DFT results

With r²SCAN, we obtain for the 11 O atoms (those within 4 Å of the defect) at an O vacancy holding one H (charge +1; as H on metal; the missing O was bonded to 1 Ga and 2 Zn; nearest metals Zn at 2.1 Å, Ga at 2.2 Å, Zn at 2.5 Å, Zn at 3.3 Å and Ga at 3.8 Å) in low-density non-crystalline InGaZnO4 (mass density 5.53 g/cm³) (remark: not checked against measurements; a learned potential made the glass; includes a lasting rearrangement of the glass; without the cell's charged background, about 0.2 eV higher per unit of positive charge) a mean O 1s ΔBE (initial state, same atoms, defective minus defect-free) of 0.16 eV.